silicon monoselenide [Cmc21] | r²SCAN | ΔE_f: -0.34 eV atom⁻¹
SrHfGeO5 [C2/c] | PBE0 | ΔE_f: -2.89 eV atom⁻¹
TiPd2 [I4/mmm] | r²SCAN | ΔE_f: -0.65 eV atom⁻¹
Rb2PbO3 [Cmc21] | r²SCAN | ΔE_f: -1.35 eV atom⁻¹
ZnHf2O5 [Cmcm] | HSE | ΔE_f: -3.05 eV atom⁻¹
Sc3SeS2 [P63/mmc] | GGA-PBEsol | ΔE_f: -1.92 eV atom⁻¹
La5Si3O [I4/mcm] | r²SCAN | ΔE_f: -1.26 eV atom⁻¹
Ba2Sc2O5 [Ima2] | r²SCAN | ΔE_f: -3.41 eV atom⁻¹
ScZr2N3 [C2/m] | r²SCAN | ΔE_f: -2.05 eV atom⁻¹
BaGaGe2As3 [Pnma] | r²SCAN+rVV10 | ΔE_f: -0.55 eV atom⁻¹
Sr2MgH6 [P-3m1] | r²SCAN+rVV10 | ΔE_f: -0.57 eV atom⁻¹
Ba6PtCu [Amm2] | r²SCAN | ΔE_f: -0.22 eV atom⁻¹
ordered CdSiAs0.5P1.5 [C2] | r²SCAN | ΔE_f: -0.27 eV atom⁻¹
β-magnesium molybdate [C2/m] | r²SCAN | ΔE_f: -2.49 eV atom⁻¹; vs measured: formation enthalpy = -1401.2 kJ/mol, or -2.4205 eV/atom (298 K)
MgMnGe2O6 [C2/c] | r²SCAN+U | ΔE_f: -2.21 eV atom⁻¹
MgCdSe2 [Pna21] | r²SCAN+rVV10 | ΔE_f: -1.09 eV atom⁻¹
ordered CdTe0.8S0.2 [I-4] | r²SCAN+rVV10 | ΔE_f: -0.56 eV atom⁻¹
rock salt mercury(II) selenide [Fm-3m] | r²SCAN | ΔE_f: -0.11 eV atom⁻¹; vs measured: HgSe (F-43m): formation enthalpy = -59.5 kJ/mol (298 K)
Ti2ON [P4/mmm] | r²SCAN | ΔE_f: -2.24 eV atom⁻¹
BiZn2VO6 [P-1] | r²SCAN | ΔE_f: -1.92 eV atom⁻¹
calcite-type aluminium orthoborate [R-3c] | r²SCAN0 | ΔE_f: -3.03 eV atom⁻¹
Bi12SbO20 [I23] | r²SCAN | ΔE_f: -1.27 eV atom⁻¹
BaPd3Sb2 [C2/m] | r²SCAN+rVV10 | ΔE_f: -0.75 eV atom⁻¹
Ca2YNbO6 [P21/c] | HSE | ΔE_f: -3.21 eV atom⁻¹
SrLaGa3 [Cmcm] | r²SCAN | ΔE_f: -0.62 eV atom⁻¹
InNb3O9 [P21] | GGA-PBEsol | ΔE_f: -2.47 eV atom⁻¹
Mg3TeSe2 [C2/c] | r²SCAN | ΔE_f: -1.28 eV atom⁻¹
ordered Ge0.4375Si0.5625 [P1] | HSE | ΔE_f: 0.01 eV atom⁻¹
stannite-type AZTS | r²SCAN+rVV10 | ΔE_f: -0.47 eV atom⁻¹
potassium trifluorochromate(II) [I4/mcm] | r²SCAN+U | ΔE_f: -2.87 eV atom⁻¹
SrCaPb [Pnma] | r²SCAN | ΔE_f: -0.76 eV atom⁻¹
FeIrO4 [P2/c] | r²SCAN+U | ΔE_f: -1.19 eV atom⁻¹